DFT results

Formula & Symmetry & Functional & EFG V$_{zz}$ (Sn) [×10²¹ V/m²] & Asymmetry parameter of the electric field gradient at Sn & EFG V$_{zz}$ (Bi) [×10²¹ V/m²] & Asymmetry parameter of the electric field gradient at Bi & Absolute value of the nuclear quadrupole coupling constant of bismuth [MHz] & Position of the highest-frequency peak in the bismuth NQR spectrum [MHz] \\
\hline
BiSnTi$_{6}$ & Amm2 & r2SCAN meta-GGA & 3.50 & 0.60 & 8.10 & 0.01 & 82.6 & 13.8 \\